Calculated properties

CaPt3Si2 (C2/m), (100) surface by r²SCAN => work function 3.77 eV
L21 AlZrCo2(110) surface by r²SCAN => work function 4.12 eV
Hf4C3 (R-3m), (0001) surface by PBEsol => work function 4.72 eV
NbHf2Si2(211) surface (P4/mbm) by r²SCAN => work function 4.03 eV
ZrIn (P4/mmm), (211) surface by r²SCAN+rVV10 => work function 3.91 eV
Ga5Ca(21-32) surface (P6/mmm) by LDA => work function 4.15 eV
Co3Fe2Ge(11-20) surface (P-3m1) by r²SCAN => work function 4.79 eV
AlNb3N(130) surface (Cmcm) by r²SCAN => work function 4.21 eV
alpha-scandium(20-23) surface by r²SCAN+rVV10 => work function 3.18 eV; vs experimental value: Sc (hcp, P63/mmc): work function = 3.5 eV
PdNbSi(210) surface (Pnma) by LDA => work function 4.88 eV
C15 CaPt2 (Fd-3m), (311) surface by PBEsol => work function 3.84 eV
Al4ZnCu15(115) surface (P4/mmm) by r²SCAN => work function 4.87 eV
Ni2CuB (C2/m), (20-1) surface, no spin by RPBE => work function 4.64 eV
Fe8Co2Si (C2/m), (20-1) surface by r²SCAN => work function 4.75 eV
Hf4CN(110) surface (I4_1md) by r²SCAN => work function 4.42 eV
Ag3P2O7(101) surface (Imma) by r²SCAN => work function 6.14 eV
Rh3Y(11-22) surface (P6_3/mmc) by r²SCAN+rVV10 => work function 4.11 eV
ditungsten boride (W2B) (I4/mcm), (211) surface by PBEsol => work function 4.88 eV
InAu5Si(112) surface (P4/mmm) by r²SCAN => work function 4.74 eV
Pd5Sr(30-31) surface (P6/mmm) by LDA => work function 4.47 eV
Sc2ZrN2 (Immm), (010) surface by r²SCAN => work function 2.50 eV
diruthenium phosphide (Ru2P) (Pnma), (001) surface by r²SCAN => work function 4.64 eV
Nb5Ga3 (I4/mcm), (111) surface by r²SCAN => work function 4.18 eV
Lu3CoC4 (Immm), (001) surface by r²SCAN => work function 2.58 eV
Cr3Si4(112) surface (I4/mmm), no spin by PBEsol => work function 4.31 eV
ZnIrTi6(111) surface (Pm-3) by r²SCAN => work function 3.51 eV
AlCu3Pt4(114) surface (I4/mmm) by r²SCAN => work function 5.17 eV
Sc3SbTe2(01-18) surface (R-3m) by r²SCAN+rVV10 => work function 3.48 eV
Be3Co4Ti(111) surface (P4/mmm), no spin by r²SCAN => work function 4.55 eV
GaAu6Cu2(100) surface (P4_2/mnm) by r²SCAN => work function 4.62 eV
SRO (SrRuO3) (Pnma), (121) surface by r²SCAN => work function 4.39 eV; vs experimental value: SrRuO3 (perovskite, Pnma): work function = 5.2 eV
Ru2ZrHf(211) surface (Fm-3m) by r²SCAN => work function 3.41 eV